Calculated properties

formula; system; method; remark; O 1s core-level shift with respect to the substrate line [eV]
hydroxylated hexagonal La2O3(0001), with 10.0 OH per nm²; "surface O atom (bonded to H and 2 La, and to Ta of the adsorbate; donating an H bond to O; 0.1 Å below the adsorbate-free surface's top heavy atom) beside the adsorbed product of the step O-H* + O-Ta(NMe2)4* → (O)2Ta(NMe2)3* + HNMe2 (earlier: Ta(NMe2)5 binds at O-H and loses NMe2 as HNMe2), coverage 0.83 per nm²"; HSE06 ΔSCF on r2SCAN+rVV10 geometries; "its lab check passed, but had no case like this; one of several forms of this termination; the surface is metastable, as it has a lower form; the substrate's O line converged slowly; the product may have lower forms; a little less sure, as it converged slowly"; 2.68